DFT results

[AM05] SrCuIn [C2/m] (remark: doubtful: it includes the strain energy of another functional's geometry): E_f = -0.2 eV/atom